Computed values

Compound; Symmetry; Functional; Result; measured
Hf2VAuN; P4/mmm, No. 123; r2SCAN meta-GGA; "absolute value of eQV_zz/h at the vanadium nucleus 10.6 MHz; highest nuclear quadrupole resonance frequency of vanadium 2.28 MHz; Vzz(N) 0.24 ×10²¹ V/m²; asymmetry parameter of the electric field gradient at N 0.00; absolute value of eQV_zz/h at the nitrogen nucleus 0.118 MHz; highest nuclear quadrupole resonance frequency of nitrogen 0.088 MHz"; -
Cu3NbO4; I-42m, No. 121; r2SCAN meta-GGA; "reflectance (λ = 450 nm) 41 %; reflectance (λ = 550 nm) 34 %; reflectance (λ = 633 nm) 29 %; reflectance (λ = 650 nm) 28 %"; -
CaAu3Ga2; P63/mmc, No. 194; r2SCAN meta-GGA; "NN Au–Ga separation 2.59 Å; NN Ca–Au separation 3.18 Å"; -
Co4Ga3Ge; P4/mmm; r2SCAN meta-GGA; DOS(EF) 0.34 per eV per atom; -
K4HCl3; Cmmm, No. 65; r2SCAN+SOC; "spin-splitting energy ΔE (VB) 0.00 meV; spin-splitting coefficient αVB 0.00 eV Å; conduction-band spin splitting Δc 0.00 meV; k-linear conduction-band spin-splitting coefficient 0.00 eV Å"; -
BaCaTiO4; P21/m; r2SCAN meta-GGA; "Vzz(Ba) -16.6 ×10²¹ V/m²; asymmetry parameter of the electric field gradient at Ba 0.39; absolute value of eQV_zz/h at the barium nucleus 95.0 MHz; highest nuclear quadrupole resonance frequency of barium 48.7 MHz; Vzz(Ca) -2.09 ×10²¹ V/m²; asymmetry parameter of the electric field gradient at Ca 0.31"; -
Sc2ZrIn3; P4/mmm, No. 123; r2SCAN meta-GGA; "modulus of elasticity in shear 46.4 GPa; E-modulus 117 GPa; Poisson ratio (ν) 0.26; density ρ 6.58 g/cm³; bulk modulus B 81.1 GPa; Ranganathan–Ostoja-Starzewski anisotropy index 0.58"; -
K2TlLaCl6; P21/c, No. 14; r2SCAN+rVV10; "mean Bader effective charge QB of K 0.87 e; mean Bader effective charge QB of Tl 0.75 e; mean Bader effective charge QB of La 2.11 e; mean Bader effective charge QB of Cl -0.77 e"; -
Zr6CoP2; P-62m, No. 189; r2SCAN meta-GGA; ρ × λ (worst axis) 25.4 ×10⁻¹⁶ Ω m²; -
Sc3Ru3Sn2Si; P-62m, No. 189; r2SCAN meta-GGA; "absolute value of eQV_zz/h at the ruthenium nucleus 58.9 MHz; highest nuclear quadrupole resonance frequency of ruthenium 17.6 MHz; Vzz(Sn) 9.66 ×10²¹ V/m²; asymmetry parameter of the electric field gradient at Sn 0.00; Vzz(Si) -0.65 ×10²¹ V/m²; asymmetry parameter of the electric field gradient at Si 0.00"; -
LaCo2P2; P4/nmm, No. 129; r2SCAN meta-GGA; "magnetisation μ0M 0.13 T; spin polarization of the density of states at the Fermi level -2 %"; LaCo2P2 (I4/mmm): saturation moment per atom 0.16 μB
Sc6BiSb2Te3; C2/m, No. 12; r2SCAN+rVV10; "Vzz(Bi) 1.77 ×10²¹ V/m²; asymmetry parameter of the electric field gradient at Bi 0.18; absolute value of eQV_zz/h at the bismuth nucleus 18.1 MHz; highest nuclear quadrupole resonance frequency of bismuth 3.01 MHz; Vzz(Sb) 0.50 ×10²¹ V/m²; asymmetry parameter of the electric field gradient at Sb 0.44"; -
Mn2VCl6; C2/m, No. 12; r2SCAN+U+rVV10; total magnetic moment per atom 0.00 Bohr magnetons per atom; -
Zr4Pt2O; I4/mmm; r2SCAN meta-GGA; "N(EF) with SOC 0.36 per eV per atom; cohesive energy per atom with spin-orbit coupling (SOC) 6.53 eV/atom"; -
CsLuF4; Cmcm, No. 63; r2SCAN meta-GGA; VB1–VB2 splitting 0.00 eV; -
La5AsS5; C2/m, No. 12; r2SCAN+rVV10; "spectral extent of optical hyperbolicity 0.00 eV; average interband dielectric loss factor ε″ over the 800–2500 nm band 2.9"; -